First-principles data

At the r²SCAN level, Ca2IrZnO6 (space group C2/m, No. 12) shows a formation energy of -2.00 eV/atom.

At the GGA-PBEsol level, YAl6BN8 (space group P3m1, No. 156) shows a formation energy of -1.21 eV/atom.

According to LAK, RuPtPdSi3 (space group P4mm) (remark: doubtful: it includes the strain energy of another functional's geometry) has a formation energy of -0.18 eV/atom.

At the rev-vdW-DF2 level, V6RhPd (space group Pm-3, No. 200) (remark: doubtful: it includes the strain energy of another functional's geometry) shows a formation energy of -0.24 eV/atom.